Simulation summary

InCrCl3 in C2/c by r2SCAN+U → magnetic moment 0.8 μB/atom